Simulation summary

According to r2SCAN+rVV10, a free-standing ZrO₂ slab (parent phase: monoclinic P21/c, orientation: (111), cation layers: 5) (with 1 × (O added as a peroxide) on each face per 49 Å² cell) (remark: not checked against measurements) has a mean bond length of O bound to 2 cations (at the surface) of 2.00 Å, a mean Bader charge of O bound to 2 cations (at the surface) of -1.23 e, a mean bond length of O bound to 3 cations (at the surface) of 2.14 Å, a mean Bader charge of O bound to 3 cations (at the surface) of -1.32 e, a mean bond length of O bound to 4 cations (at the surface) of 2.21 Å and a mean Bader charge of O bound to 4 cations (at the surface) of -1.35 e. At the r2SCAN+rVV10 level, an unsupported (111) nanosheet comprising 4 cationic layers of orthorhombic Pca21-HfO₂ (polar axis c, bare) (remark: not checked against measurements) shows a mean bond length of O bound to 2 cations (at the polarization's positive face) of 2.05 Å, a mean Bader charge of O bound to 2 cations (at the polarization's positive face) of -1.31 e, a mean bond length of O bound to 3 cations (at the polarization's positive face) of 2.14 Å, a mean Bader charge of O bound to 3 cations (at the polarization's positive face) of -1.34 e, a mean bond length of O bound to 4 cations (at the polarization's positive face) of 2.17 Å and a mean Bader charge of O bound to 4 cations (at the polarization's positive face) of -1.34 e.